Computed values

## KMg3ZnAsO3 (#38)
LDA results
remark: doubtful: it includes the strain energy of another functional's geometry
energy of mixing from KZn4AsO3 and KMg4AsO3 in the P-6m2 structure: -23.63 meV/atom